Q: What does Boltzmann equation in PET-MAD, on a structure that the potential relaxed and DFT didn't give for LaAcO2Te (P4/mmm) (temperature: 300)?
A: The mean lattice thermal conductivity at 300 K by the Boltzmann equation in a learned potential is 7.83 W/(m K), the lattice thermal conductivity in its best direction at 300 K by the Boltzmann equation in a learned potential is 10.54 W/(m K), the lattice thermal conductivity in its worst direction at 300 K by the Boltzmann equation in a learned potential is 2.40 W/(m K), the ratio of the best direction's lattice thermal conductivity to the worst's at 300 K by the Boltzmann equation in a learned potential is 4.38, the mean lattice thermal conductivity with one isotope of each element at 300 K by the Boltzmann equation in a learned potential is 8.04 W/(m K) and the mean width of the phonons, as a share of their frequency, at 300 K by the Boltzmann equation in a learned potential is 1.3 %.

Task: estimate the r2SCAN+rVV10 result for KPtSi (Pnma).
Answer: density 5.25 g/cm³, energy above competing phases 119 meV/atom, cohesive energy 4.38 eV/atom and states at Fermi level 0.27 per eV per atom

Task: estimate the r2SCAN with spin-orbit coupling, by independent particles and with the shift to HSE06's gap, at 589 nm result for CsYCdSe3 (Cmcm) (gap: HSE06, wavelength: 589, thickness: 500).
Answer: refractive index at 589 nm, if that lies below the direct gap with spin-orbit coupling 2.42 and birefringence at 589 nm, if that lies below the direct gap with spin-orbit coupling 0.168

Q: What does r2SCAN with independent particles and HSE06's gap give for Ta2Ni3Se8 (Pbam)?
A: The limiting solar efficiency of a film 100 nm thick is 18.5 %.

Task: estimate the DFT (r2SCAN) result for LaB2N3 (Cm) (temperature: 300).
Answer: lattice thermal conductivity in its best direction at 300 K by the Boltzmann equation in r2SCAN 28.19 W/(m K), mean lattice thermal conductivity with one isotope of each element at 300 K by the Boltzmann equation in r2SCAN 24.91 W/(m K), share of the heat-carrying phonons' scattering that is by four-phonon collisions at 300 K by the Boltzmann equation in r2SCAN 7 % and free path beyond which half of the heat is carried at 300 K by the Boltzmann equation in r2SCAN 46.1 nm

Task: estimate the r2SCAN+rVV10, for the best-conducting or the mean polarisation result for SrAgI (P-3m1).
Answer: photon energy at which transitions between bands give an ε2 of 1 for the best-conducting or the mean polarisation 0.46 eV and energy of the lowest plasmon for the best-conducting or the mean polarisation 2.53 eV

Task: estimate the DFT (r2SCAN) result for K3TlF4 (I4/mmm).
Answer: mean electron mass 0.95 electron masses

Task: estimate the r2SCAN+rVV10 result for PdBr4Cl2 (Immm).
Answer: field gradient Vzz at Br 105.88 10²¹ V/m², asymmetry η of the gradient at Br 0.01, quadrupole resonance frequency of ⁷⁹Br 395.15 MHz and quadrupole coupling of ⁷⁹Br 790.29 MHz